Formula, Case, Theory, Remark, Energy of substitutional P relative to the lowest-energy P configuration there [eV], ΔE of the P interstitial or interstitialcy vs. the most stable P configuration there [eV]
P diffusion along the Rh(111)/Ti-terminated TiN(111) coincidence interface, "16:13 lattice match, 13.9° rotation, strains of -0.4% and -0.4% in TiN", DFT (PBEsol), the same calculation in r2SCAN missed its lab check; an idealized interface, 0.00, 1.46